Calculations on the Zr_Hf–Ta_Hf center in ferroelectric orthorhombic HfO₂ (charge 0, spin 1/2, about C1 symmetry, nucleus: Hf with 7 O at 2.04 to 2.25 Å, 3.52 Å from the atom with the most spin) with r2SCAN on HSE06 geometries (remark: hardly checked against measurements for such a metal; the electron may be partly the host's own; the isotropic part lacks core polarization) yield an isotropic ¹⁷⁷Hf hyperfine coupling a of 9.91 MHz and an axial ¹⁷⁷Hf hyperfine coupling b (A∥ = a + 2b) of -0.30 MHz.